Simulation summary

crystal; symmetry; case; theory; remark; result; expt.
RbKNaP; P6_3mc; -; rSCAN; -; conduction-band effective mass 0.16 m_0; -
ZnHgS2; Pmn21; -0.75% biaxial strain in the (001) plane; DFT-PBEsol; -; lowest q = 0 optical phonon frequency ν_opt (minus sign if imaginary) 12.78 cm^-1; -
Sc2Zr2Cd; I4/mmm; -; DFT-PBEsol; -; resistivity ρ at 300 K 61 μΩ·cm; -
ZrTiSnSe6; P3m1; +1% uniaxial strain along [0001]; HSE06+D3; -; "calculated minimum direct energy gap 0.924 eV; E(ε) − E(0) 0.124 meV atom⁻¹; uniaxial normal stress (compression negative) 0.211 GPa"; -
Y2ScInN4; Pmm2; uniaxial strain ε = -2.4% along [001]; DFT-r2SCAN; -; "longest Y–X distance (X = first-shell neighbor) 2.427 angstrom; mean transverse strain ε_trans 0.535 %"; -
Fr2ZnF4; I4/mmm; -; DFT-r2SCAN; doubtful; hole effective mass mh* harmonically averaged over directions 4.604 m_0; -
Cs2PbSe2O8; R-3m; -; DFT-PBEsol; -; "orientationally averaged electronic relative permittivity εr,∞ 3.386; zero-frequency electronic refractive index (directional average) 1.840; birefringence n∥ − n⊥ relative to the optic axis -0.084"; -
HfNbMo; Imma; -; HSEsol; -; average DOS within approximately ±0.2 eV of the Fermi level 0.858 states/eV per atom; -
ordered AlP0.6As0.4; R3m; -; DFT-PBEsol; -; εs 11; -
MgZn5GeO8; Immm; -; DFT-PBEsol; -; "vL (polycrystal) 6.451 km s⁻¹; transverse acoustic velocity vT in polycrystalline form 3.333 km s⁻¹; Debye temperature from elastic constants 512.7 K"; -
TiNb2Ni2Ru; I4/mmm; -; HSE12s; -; calculated VBM–CBM gap 0.0 eV; -
LiBO2; I-42d; -; DFT-HSE06; doubtful: it includes the strain energy of another functional's geometry; E_f -2.5 eV per atom; LiBO2 (monoclinic, P21/c): formation enthalpy -2.6408 eV/atom (298 K)